With r²SCAN, we obtain for Fe₃Mn₃BaO₁₁ in Cmcm, #63 a Curie temperature T_C of 472 K, a mean-field ordering temperature of 816 K, a T_CW of -804 K, a magnon band width of 109 meV, a spin-wave stiffness constant D of 616 meV Å² and an exchange stiffness of 6.4 pJ/m.
With HSE06, we obtain for CuAgF₃ in P4/mbm, #127 a theoretical energy band gap of 2.8 eV.